Calculated properties

With transition-state theory on optB88-vdW//r2SCAN+rVV10, we obtain for bis(ethylcyclopentadienyl)ruthenium adsorbed on a full inhibitor layer of aniline (bound by aniline → C6H6N* + ½ H2; 3.9 per nm²), less one molecule per cell, on O-precovered Mo(110) (θ = 0.5 ML, threefold hollows, 2×1 structure) (A = 1.82 nm² per cell) (remark: not checked against measurements; with estimated vibrations) an Arrhenius activation energy for molecular desorption (250 °C) of 0.86 eV, a common logarithm of k_des in s⁻¹ for the molecularly adsorbed species leaving intact at 150 °C of 8.0, a common logarithm of k_des in s⁻¹ for the molecularly adsorbed species leaving intact at 250 °C of 10.0 and a common logarithm of k_des in s⁻¹ for the molecularly adsorbed species leaving intact at 350 °C of 11.3.

With transition-state theory on optB88-vdW//r2SCAN+rVV10, we obtain for bis(acetylacetonato)dicarbonylruthenium adsorbed on a full inhibitor layer of acetic acid (bound by AcOH → C2H3O2* + ½ H2; 7.6 per nm²), less one molecule per cell, on clean ruthenium (0001) surface (A = 1.57 nm² per cell) (remark: not checked against measurements; with estimated vibrations) an Arrhenius activation energy for molecular desorption (250 °C) of 0.98 eV, a common logarithm of k_des in s⁻¹ for the molecularly adsorbed species leaving intact at 150 °C of 7.0, a common logarithm of k_des in s⁻¹ for the molecularly adsorbed species leaving intact at 250 °C of 9.2 and a common logarithm of k_des in s⁻¹ for the molecularly adsorbed species leaving intact at 350 °C of 10.7.

With transition-state theory on HSE06-D3(BJ)//r2SCAN+rVV10, we obtain for MoO2Cl2 adsorbed on a full inhibitor layer of pyridine (bound by pyridine → C5H4N* + H*; 2.0 per nm²) on amorphous MoO3 with 4.1 OH per nm² (a model of molybdenum's native oxide) (1.46 nm² cell) (remark: not checked against measurements; a structure isn't fully relaxed; its electronic state is in doubt; one patch of a glass that a learned potential made; with estimated vibrations) an Arrhenius activation energy for molecular desorption (400 °C) of 1.48 eV, a common logarithm of k_des in s⁻¹ for the molecularly adsorbed species leaving intact at 250 °C of 3.4, a common logarithm of k_des in s⁻¹ for the molecularly adsorbed species leaving intact at 400 °C of 6.6 and a common logarithm of k_des in s⁻¹ for the molecularly adsorbed species leaving intact at 550 °C of 8.6.

Calculations on H2 adsorbed on amorphous HfO2 with an OH density of 6.7 nm⁻², functionalized through Ru(chd)(CO)3 → Ru(chd)(CO)2* + CO, chd = cyclohexadiene (A = 1.19 nm² per cell) with transition-state theory on r2SCAN+rVV10 (remark: not checked against measurements; one patch of a glass that a learned potential made) yield an Arrhenius activation energy for molecular desorption (250 °C) of 0.01 eV, a log10 of the attempt frequency for molecular desorption in s⁻¹ at 250 °C of 13.1, a common logarithm of k_des in s⁻¹ for the molecularly adsorbed species leaving intact at 250 °C of 13.0, a common logarithm of k_des in s⁻¹ for the molecularly adsorbed species leaving intact at 350 °C of 13.0 and a common logarithm of k_des in s⁻¹ for the molecularly adsorbed species leaving intact at 450 °C of 13.0.

Calculations on bis(ethylcyclopentadienyl)ruthenium adsorbed on a full inhibitor layer of (tert-butyl)(dimethylamino)dimethylsilane (bound by SiMe2(tBu)(NMe2) + H* → SiC6H15* + C2H7N; 2.1 per nm²), less one molecule per cell, on amorphous SiO2 with 4.1 OH/nm² (A = 1.45 nm² per cell) with transition-state theory on HSE06-D3(BJ)//r2SCAN+rVV10 (remark: not checked against measurements; one patch of a glass that a learned potential made; the slab has a lower form; with estimated vibrations) yield an Arrhenius activation energy for molecular desorption (250 °C) of 0.87 eV, a common logarithm of k_des in s⁻¹ for the molecularly adsorbed species leaving intact at 150 °C of 7.8, a common logarithm of k_des in s⁻¹ for the molecularly adsorbed species leaving intact at 250 °C of 9.9 and a common logarithm of k_des in s⁻¹ for the molecularly adsorbed species leaving intact at 350 °C of 11.2.

With transition-state theory on optB88-vdW//r2SCAN+rVV10, we obtain for MoF6 adsorbed on a full inhibitor layer of butanethiol (bound by BuSH → C4H9S* + ½ H2; 6.1 per nm²), less one molecule per cell, on clean tungsten (110) surface (A = 1.48 nm² per cell) (remark: not checked against measurements; the inhibitors move aside, over an unknown barrier; the reference layer relaxed to a lower form; with estimated vibrations) an Arrhenius activation energy for molecular desorption (400 °C) of 2.75 eV, a common logarithm of k_des in s⁻¹ for the molecularly adsorbed species leaving intact at 250 °C of -10.0, a common logarithm of k_des in s⁻¹ for the molecularly adsorbed species leaving intact at 400 °C of -4.0 and a common logarithm of k_des in s⁻¹ for the molecularly adsorbed species leaving intact at 550 °C of -0.3.

Calculations on MoO2Cl2 adsorbed on a full inhibitor layer of butanethiol (bound by BuSH → C4H9S* + ½ H2; 6.5 per nm²), less one molecule per cell, on clean NiAl(110) surface (A = 0.92 nm² per cell) with transition-state theory on r2SCAN+rVV10 (remark: not checked against measurements; it binds more strongly between the inhibitors; the adsorbed precursor is ionized, so this holds only at about one per cell; the reference layer relaxed to a lower form; with estimated vibrations) yield an Arrhenius activation energy for molecular desorption (400 °C) of 0.71 eV, a log10 of the attempt frequency for molecular desorption in s⁻¹ at 400 °C of 16.4, a common logarithm of k_des in s⁻¹ for the molecularly adsorbed species leaving intact at 250 °C of 9.5, a common logarithm of k_des in s⁻¹ for the molecularly adsorbed species leaving intact at 400 °C of 11.1 and a common logarithm of k_des in s⁻¹ for the molecularly adsorbed species leaving intact at 550 °C of 12.0.

With transition-state theory on optB88-vdW//r2SCAN+rVV10, we obtain for tricarbonyl(trimethylenemethane)ruthenium adsorbed on a full inhibitor layer of dichlorodimethylsilane (bound by SiMe2Cl2 → SiC2H6Cl* + Cl*; 1.7 per nm²) on clean TiN(100) surface (A = 1.78 nm² per cell) (remark: not checked against measurements; its electronic state is in doubt; with estimated vibrations) an Arrhenius activation energy for molecular desorption (250 °C) of 1.14 eV, a common logarithm of k_des in s⁻¹ for the molecularly adsorbed species leaving intact at 150 °C of 3.9, a common logarithm of k_des in s⁻¹ for the molecularly adsorbed species leaving intact at 250 °C of 6.5 and a common logarithm of k_des in s⁻¹ for the molecularly adsorbed species leaving intact at 350 °C of 8.2.

Calculations on RuO4 adsorbed on a full inhibitor layer of thiophene (bound by thiophene → C4H3S* + ½ H2; 4.7 per nm²), less one molecule per cell, on bare Cu(111) (1.48 nm² cell) with transition-state theory on rev-vdW-DF2//r2SCAN+rVV10 (remark: not checked against measurements; with estimated vibrations) yield an Arrhenius activation energy for molecular desorption (250 °C) of 2.58 eV, a common logarithm of k_des in s⁻¹ for the molecularly adsorbed species leaving intact at 150 °C of -13.8, a common logarithm of k_des in s⁻¹ for the molecularly adsorbed species leaving intact at 250 °C of -7.9 and a common logarithm of k_des in s⁻¹ for the molecularly adsorbed species leaving intact at 350 °C of -3.9.

Calculations on tetrakis(tert-butoxo)hafnium adsorbed on non-crystalline Al2O3 with an areal fluorine density of 7.2 atoms nm⁻² (A = 2.22 nm² per cell) with transition-state theory on rev-vdW-DF2//r2SCAN+rVV10 (remark: not checked against measurements; includes a rearrangement of the surface; one patch of a glass that a learned potential made; the slab has a lower form) yield an Arrhenius activation energy for molecular desorption (250 °C) of 2.12 eV, a common logarithm of k_des in s⁻¹ for the molecularly adsorbed species leaving intact at 150 °C of -1.6, a common logarithm of k_des in s⁻¹ for the molecularly adsorbed species leaving intact at 250 °C of 3.2, a common logarithm of k_des in s⁻¹ for the molecularly adsorbed species leaving intact at 350 °C of 6.5 and a common logarithm of k_des in s⁻¹ for the molecularly adsorbed species leaving intact at 450 °C of 8.8.

Calculations on tricarbonyl(trimethylenemethane)ruthenium adsorbed on a full inhibitor layer of (dimethylamino)trimethylsilane (bound by SiMe3(NMe2) + H* → SiC3H9* + C2H7N; 3.4 per nm²), less one molecule per cell, on (2×1)-reconstructed Si(100) with each dimer capped by one OH and one H (OH groups all on the same side of the row) (A = 1.18 nm² per cell) with transition-state theory on HSE06-D3(BJ)//r2SCAN+rVV10 (remark: not checked against measurements; with estimated vibrations) yield an Arrhenius activation energy for molecular desorption (250 °C) of 0.67 eV, a common logarithm of k_des in s⁻¹ for the molecularly adsorbed species leaving intact at 150 °C of 9.5, a common logarithm of k_des in s⁻¹ for the molecularly adsorbed species leaving intact at 250 °C of 11.1 and a common logarithm of k_des in s⁻¹ for the molecularly adsorbed species leaving intact at 350 °C of 12.1.

With transition-state theory on rev-vdW-DF2//r2SCAN+rVV10, we obtain for MoO2Cl2 adsorbed on a full inhibitor layer of (dimethylamino)trimethylsilane (bound by SiMe3(NMe2) → SiC5H14N* + ½ H2; 2.0 per nm²) on bare W2N(001) isostructural with tetragonal β-Mo2N (A = 1.46 nm² per cell) (remark: not checked against measurements; its electronic state is in doubt; the slab has a lower form; with estimated vibrations) an Arrhenius activation energy for molecular desorption (400 °C) of 5.32 eV, a common logarithm of k_des in s⁻¹ for the molecularly adsorbed species leaving intact at 250 °C of -31.9, a common logarithm of k_des in s⁻¹ for the molecularly adsorbed species leaving intact at 400 °C of -20.4 and a common logarithm of k_des in s⁻¹ for the molecularly adsorbed species leaving intact at 550 °C of -13.2.